Simulation summary

At the rev-vdW-DF2 level, SiH3 on Si-terminated Mo3Si(110) with 3.7 preadsorbed PF3 per nm² (slab area 1.35 × 10⁻¹⁴ cm² per cell) shows a nearest-neighbour Si_ads–Mo_surf distance of 2.53 angstrom, a shortest Si_ads–Si_surf distance of 2.56 angstrom, a nearest-neighbour H_ads–Mo_surf distance of 1.78 angstrom and a maximum Si-H bond length within the adsorbate of 1.84 angstrom. At the rev-vdW-DF2 level, SiH3SiH2 adsorbed on Mo(321) precovered with 1.8 acac per nm² (1.67 nm² cell, acac: acetylacetonate) (remark: an adsorbate has partly split; an adsorbed state may be short-lived; the layer has a lower arrangement that the search missed) shows a nearest-neighbour Si_ads–Mo_surf distance of 2.48 angstrom, a nearest-neighbour H_ads–Mo_surf distance of 1.85 angstrom, a maximum Si-H bond length within the adsorbate of 1.73 angstrom and a Si–Si bond length in the adsorbate of 2.92 angstrom.